EAM (force field) gives Fe2Co5 [I4/mmm] (biaxially strained by -1% in the (001) plane) an average volume per atom of 11.2 Å3/atom. DFT-PBEsol gives Pb3ZrTi2O9 [Pm] (ε_[001] = +1.6%, uniaxial) a maximum first-shell bond length around titanium of 2.278 angstrom and a mean ε_trans of -0.425 %.